Simulation summary

1. 4H-carborundum (P6_3mc), vacancy-F pair (V(Si)–F(C)), 4H polytype, charge -2, spin 1/2, on the hexagonal site of Si and the quasi-cubic site of C, about C1 symmetry, nucleus: C with 3 Si at 1.79 to 1.80 Å, 3.38 Å from the atom with the most spin: HSE06 isotropic ¹³C hyperfine coupling a 21.7 MHz, axial ¹³C hyperfine coupling b (A∥ = a + 2b) 4.73 MHz, net spin on the atom (in its Voronoi cell) 0.050 electrons, net s spin on the atom (in its PAW sphere) 0.004 electrons, net p spin on the atom (in its PAW sphere) 0.026 electrons